Computed values

- a-SiO2 with 4.1 surface OH sites per nm², band of the Si-O stretch of OH bonded to Hf and Si (mixed with the bend of OH bonded to Si; one mode per cell) at the reacting site after the step O-H* + HfCl4 → O-HfCl3* + HCl, cell covering 1.5 square nanometres: r2SCAN+rVV10 (remark: such values missed their lab check in r2SCAN+rVV10; one small patch, and a learned potential made the glass; the product may have lower forms) harmonic wavenumber 845 cm-1
- otherwise H-passivated (110) surface of Si, band of the Ge-H stretch of GeH bonded to two Ge (one mode per cell) at the reacting site after the step GeH3* → GeH* + H2(g) (at two bonded surface atoms (Ge-GeH3 and Ge-H)), cell covering 1.3 square nanometres: PBEsol (remark: the product may have lower forms) harmonic wavenumber 1839 cm-1
- sapphire (aluminum oxide), C_Al–Mg_Al pair, charge 0, C1 symmetry, local vibrational mode: the 3rd highest of 3, mostly of atoms other than the defect's C: HSE06 at r2SCAN's lattice (remark: its lab check passed, but had no case like this) harmonic wavenumber 1082 cm-1
- monoclinic zirconium dioxide, Nb_Zr–Si_Zr pair, charge -1, C1 symmetry, local vibrational mode: the 2nd highest of 2, mainly a stretch of O-Si: RPBE at r2SCAN's lattice (remark: its lab check passed, but had no case like this) harmonic wavenumber 832 cm-1
- monoclinic hafnia [P21/c], Nb_Hf–N_i pair, charge +4, C1 symmetry, local vibrational mode: the 2nd highest of 2: PBEsol at r2SCAN's lattice (remark: its lab check passed, but had no case like this; may lie within the host's longitudinal optical band) harmonic wavenumber 848 cm-1
- NH2/NH-terminated β-Si3N4(0001) (6.0 NH2 nm⁻², 6.0 NH nm⁻²), band of the bend of NH bonded to two Si (mixed with the antisymmetric Si-N stretch of NH bonded to two Si; one mode per cell) at the reacting site after the step N-H* + Hf(NMe2)4 → N-Hf(NMe2)3* + HNMe2, cell covering 1.5 square nanometres: r2SCAN+rVV10 (remark: such values missed their lab check in r2SCAN+rVV10; the product may have lower forms) harmonic wavenumber 1155 cm-1, harmonic wavenumber with D in place of H 1044 cm-1
- beta-Ga2O3 [C2/m], C on O's site next to Zn on Ga's site, charge +3, at a 4-fold site of Ga and a 3-fold site of O, C1 symmetry, local vibrational mode: the 3rd highest of 3, mostly of atoms other than the defect's C: HSE06 at r2SCAN's lattice (remark: its lab check passed, but had no case like this) harmonic wavenumber 1105 cm-1
- HfSiO4 [I41/amd], vacancy of Hf next to interstitial H, charge -3, C1 symmetry, local vibrational mode: the only one, mainly a stretch of O-H: r2SCAN harmonic wavenumber 3574 cm-1, harmonic wavenumber (D in place of the defect's H) 2605 cm-1, harmonic wavenumber (¹⁸O in place of ¹⁶O at an O 0.97 Å from the defect's H) 3562 cm-1